Computed values

compound & system & theory & Mo–O(ligand) WBI & Wiberg bond order, Mo–oxo (minimum) & Mo–O(oxo) Wiberg bond order (max.) & lowest Mo–O(H2O) WBI & largest Mo–water Wiberg bond order \\
\hline
[MoO2(O2)(H2O)2](aq) & roughly trigonal prismatic, singlet, ligand bound by 2 O; ligand, in any protonation state: peroxide & ωB97M-V/SMD//B3LYP-D4 with no outer waters & 0.69 & 1.60 & 1.62 & 0.29 & 0.30 \\